DFT results

cubic MnRh (Pm-3m) by DFT-PBEsol (remark: without LO-TO splitting) -> highest zone-center phonon 232 cm⁻¹
monoclinic GeSiCSn (Cc) by DFT-PBEsol (remark: without LO-TO splitting) -> highest zone-center phonon 743 cm⁻¹